Within r2SCAN+D3(BJ), a neutral vacant zinc site (site 3 of 4) in Mg₃Zn₄S₂Se₅ (R3m) (42-site supercell) (remark: doubtful: the moment doesn't fit the electron count, so bands are partly filled on this k-mesh) is found to have a net spin moment of the cell of 1.747 μB and a largest spin moment on one atom of 0.304 μB.
A strontium dopant on an yttrium site in YFeC (P4₂/mmc) (1-in-8 replacement) was studied in r2SCAN+rVV10 (remark: doubtful), where its net spin moment of the cell equals 14.24 μB.
Within v2-sregTM, neutral tellurium on the sulfur site (site 6 of 7) in ordered TiMoS₃.₅Te₀.₅ (P3m1) (36-site supercell) (remark: doubtful) is found to have a net spin moment of the cell of 2.189 μB.
Within HSE06, a selenium dopant on a gallium site in 3C-gallium phosphide (doped with 12.5% selenium) (remark: doubtful) is found to have a net spin moment of the cell of 0.250 μB and a largest spin moment on one atom of 0.023 μB.
Within rVV10, a magnesium dopant on a tungsten site in 2H-tungsten disulfide (P6₃/mmc) (1-in-8 replacement) (remark: doubtful) is found to have a net spin moment of the cell of 0.322 μB and a largest spin moment on one atom of 0.062 μB.
A neutral vacant bismuth site in LaNiBi (F4̄3m) (24-site supercell) was studied in HSE06 (remark: doubtful), where its net spin moment of the cell equals 0.250 μB and its largest spin moment on one atom equals 0.021 μB.
A neutral vacant oxygen site (site 2 of 3) in KH₃Cu₂P₂O₈F₂ (C2/m) (36-site supercell) was studied in r2SCAN+D3(BJ), where its net spin moment of the cell equals 4 μB and its largest spin moment on one atom equals 0.732 μB.
Within r2SCAN+rVV10, a neutral vacant fluorine site (site 2 of 3) in Li₂MoOF₅ (Cm) (27-site supercell) is found to have a net spin moment of the cell of 4 μB.